Simulation summary

When orthorhombic TiNa₂K₂Te₄ (space group No. 21) (-2% biaxial strain in the (100) plane) is calculated with DFT-HSE06, the maximum first-shell Na–neighbour separation r_max is 3.024 Å and the out-of-plane strain normal to (100) is 1.009 %.

We ran DFT-r2SCAN on monoclinic ordered K₀.₅Na₀.₅TlI₂ (space group No. 10) (+3% uniaxial strain along [100]) and found that its maximum first-shell Na–neighbour separation r_max is 3.378 Å and its ⟨ε⊥⟩ is -1.031 %.

When Na3InP2 (space group Ibam) is calculated with DFT-r2SCAN, the maximum first-shell Na–neighbour separation r_max is 3.735 Å.

When monoclinic NaICl₂ (space group No. 15) (+1% biaxial strain in the (001) plane) is calculated with DFT-HSE06, the maximum first-shell Na–neighbour separation r_max is 3.026 Å and the out-of-plane strain normal to (001) is -0.737 %.

When orthorhombic Pd₃Na₂O₄ (space group No. 71) (-2% uniaxial strain along [001]) is calculated with DFT-HSE06, the maximum first-shell Na–neighbour separation r_max is 2.348 Å and the ⟨ε⊥⟩ is 0.235 %.

When monoclinic GaNaAs (space group No. 12) (at 3 GPa) is calculated with DFT-HSE06, the maximum first-shell Na–neighbour separation r_max is 2.916 Å and the volume change is -6.944 %.

We ran DFT-HSE06 on orthorhombic ordered Rb₀.₅Na₀.₅Mg₀.₂₅Zn₀.₇₅As (space group No. 42) (at 1.5 GPa) and found that its maximum first-shell Na–neighbour separation r_max is 3.180 Å and its volume change is -5.513 %.

We ran DFT-HSE06 on orthorhombic NaBO₂ (space group No. 36) (-3% uniaxial strain along [010]) and found that its maximum first-shell Na–neighbour separation r_max is 2.394 Å and its ⟨ε⊥⟩ is 1.852 %.

We ran DFT-r2SCAN on monoclinic BiYNa₂Te₄ (space group No. 10) (+1% biaxial strain in the (100) plane) and found that its maximum first-shell Na–neighbour separation r_max is 3.311 Å and its out-of-plane strain normal to (100) is -0.769 %.